When LiGdTe2 (P3m1) is calculated with HSE06 hybrid DFT, the theoretical min. direct gap is 2.65 eV.
We ran HSE06 hybrid DFT on MgFe2PdO6 (R3) and found that its theoretical min. direct gap is 2.72 eV.
When Mg2In2Te5 (P-3m1) is calculated with HSE06 hybrid DFT, the theoretical min. direct gap is 1.16 eV and the theoretical band gap with SOC is 0.88 eV.
We ran r2SCAN+rVV10 on Si2Se3 (Pnma) and found that its theoretical min. direct gap is 0.37 eV.
When MgZnSe2 (Pmn21) is calculated with HSE06 hybrid DFT, the theoretical min. direct gap is 2.89 eV, the theoretical band gap with SOC is 2.76 eV, the crystal density is 4.16 g/cm^3 and the signed distance to the hull of all other phases (positive above) is 12 meV/atom.
When V3MoO6 (R3) is calculated with HSE06 hybrid DFT, the theoretical min. direct gap is 1.79 eV.
When Ag2CdSiTeS3 (Cm) is calculated with HSE06 hybrid DFT, the theoretical min. direct gap is 1.74 eV, the theoretical band gap with SOC is 1.53 eV, the crystal density is 4.91 g/cm^3 and the signed distance to the hull of all other phases (positive above) is 72 meV/atom.
When stannite-type Cu2FeGeSe4 is calculated with HSE06 hybrid DFT, the theoretical min. direct gap is 1.44 eV and the theoretical band gap with SOC is 1.24 eV.
When LaMoO4 (I41/a) is calculated with HSE06 hybrid DFT, the theoretical min. direct gap is 1.80 eV and the theoretical band gap with SOC is 1.69 eV.
We ran HSEsol on CsPrHgSe3 (Cmcm) (remark: 4f levels left out) and found that its theoretical min. direct gap is 2.19 eV and its theoretical band gap with SOC is 2.08 eV.
We ran HSE06 hybrid DFT on BaCaTi2O6 (Amm2) and found that its theoretical min. direct gap is 4.15 eV, its crystal density is 5.03 g/cm^3 and its signed distance to the hull of all other phases (positive above) is 29 meV/atom.
We ran r2SCANh on Zn5TeSe4 (I-4m2) and found that its theoretical min. direct gap is 2.15 eV, its theoretical band gap with SOC is 1.93 eV, its crystal density is 5.37 g/cm^3 and its signed distance to the hull of all other phases (positive above) is 15 meV/atom.